First-principles data

Calculations on ordered Sr0.5Ca0.5S (space group P4/mmm, No. 123) with r2SCAN+rVV10 yield a ΔE(VB1–VB2) of 0.00 eV.
With r2SCAN+rVV10, we obtain for Al2Se2Te2Zn (space group P1, No. 1) a ΔE(VB1–VB2) of 0.13 eV.
With r²SCAN, we obtain for Ga2InS6Y (space group C2/c, No. 15) a ΔE(VB1–VB2) of 0.15 eV.
Calculations on BaPtUO6 (space group P-31c) with r²SCAN yield a ΔE(VB1–VB2) of 0.00 eV.
Calculations on C16H16NOP (space group P21, No. 4) with r2SCAN+rVV10 yield a ΔE(VB1–VB2) of 0.00 eV.
Calculations on ClHgLiS (space group R3m, No. 160) with r2SCAN+rVV10 yield a ΔE(VB1–VB2) of 0.00 eV.
Calculations on Ca3Cl2O6Se2 (space group C2, No. 5) with r²SCAN yield a ΔE(VB1–VB2) of 0.66 eV.
With r²SCAN, we obtain for Mg2C3 (space group Pnnm) a ΔE(VB1–VB2) of 0.00 eV.